orthorhombic RaAg$_2$SnS$_4$ [I222], elements: metals by r²SCAN -> energy of the cheapest swap of two unlike atoms 1.34 eV
tetragonal SrOsSi [P4/nmm], elements: metals by r²SCAN+rVV10 -> energy of the cheapest swap of two unlike atoms 3.12 eV